Simulation summary

According to r2SCAN, CuMnS4 (space group P21/c) has a net moment of 0.69 μB per atom.
According to r2SCAN, Ag₃PtY₄ (space group P4/mmm) has a unscreened plasma energy of free electrons of 5.10 eV, a least unscreened plasma energy over polarisations of 4.92 eV, a lowest plasmon of 11.54 eV, a plasmonic quality −ε1/ε2 at 633 nm of 0.63, a sunlight absorbed by an opaque piece of 38 % and a daylight through a 10 nm film of 53 %.
At the r2SCAN level, Na₃GaH₂P₂O₉ (space group C2/m) shows an electron density of states mass of 0.50 m_e, an effective density of conduction states at 300 K of 8.8e+18 per cm³, a distance to the next conduction band of 2.18 eV, a hole mass of 38 m_e, a hole density of states mass of 17 m_e and an effective density of valence states at 300 K of 1.7e+21 per cm³.
At the r²SCAN+rVV10 level, C₁₄H₁₃NO (space group Pc) shows a quadrupole coupling size (N) of 3.74 MHz and a highest NQR line (N) of 3.07 MHz.